Computed values

formula  case  method  remark  result
aminated monoclinic HfO2(001), with 3.8 bridging NH2 and 3.8 bridging OH per nm²  etch step *Hf + *OH + HF(g) + H2O(g) → *Hf-F + H2O(g) + H2O(g) (HF turning OH into H2O, with H2O as the proton's relay), 1.06 nm² cell  r2SCAN+rVV10  not checked against measurements; a barrierless path may exist; other bonds change too; the surface is metastable, as it has a lower form  reverse reaction barrier with the products still adsorbed 0.82 eV; overall activation energy with desorption included, taken as the largest climb from any state to a later one 1.67 eV
regular Si-O bond near the interface of HfO2/SiO2 on Si0.75Ge0.25(001) strained to Si  0.5 Å into the amorphous SiO2 from interface 1, the upper (001) face of Si0.75Ge0.25 against SiO2, total charge 0, reaction: Si-O + H2 → Si-H + H-O  r2SCAN+rVV10  one path at one site in one model; may include a change elsewhere in the stack; not checked against measurements  reverse energy barrier 0.85 eV
host Hf-O bond close to the interface of an amorphous HfO2 film on amorphous InGaZn4O7  0.9 Å into the amorphous HfO2 from interface 1, total charge 0, reaction: Hf-O + H2 → Hf-H + H-O  r2SCAN+rVV10  one path at one site in one model; not checked against measurements  reverse energy barrier 0.81 eV
amorphous SiO2 with 4.1 OH per nm²  reaction O-SiH(NMe2)2* → O-SiH(NMeCH2)* + HNMe2 (hydrogen transfer between ligands; following O-H* + SiH(NMe2)3 → O-SiH(NMe2)2* + HNMe2; the grafted Si is bonded to one O of the surface), 1.45 nm² cell  rev-vdW-DF2//r2SCAN+rVV10  not checked against measurements; one patch of a glass that a learned potential made; other bonds change too  reverse activation barrier measured from the adsorbed final state 1.03 eV; overall reaction barrier, maximum energy rise from any state to a subsequent state, including product desorption 2.77 eV